Computed values

formula & symmetry & case & functional & distance from Ge to its farthest first-shell neighbor [Å] & relative change in the (001) interplanar spacing [%] \\
\hline
Ge4S2SeTe & Pm & +2% biaxial strain in the (001) plane & rev-vdW-DF2 & 2.621 & -1.054 \\